- ErKSi2O6 in C2/c: r2SCAN hole self-trapping energy 0.92 eV, depth of the in-gap state of the self-trapped hole 2.37 eV
- AlRh2Nd2 in Immm: r2SCAN bulk elastic modulus 100 GPa